Calculated properties

1. initially clean amorphous InGaZnO4 with 6.0 O atoms per nm² each replaced by 2 F, lateral cell area of 1.16 nm²: r2SCAN+rVV10 (remark: from a provisional projection; one patch of a glass that a learned potential made) mean ICOHP of the intact back bonds to O before the modification (surface Zn bonded to 2 F of the added atoms) -1.72 eV, mean ICOHP of the intact back bonds to O after the modification (surface Zn bonded to 2 F of the added atoms) -1.70 eV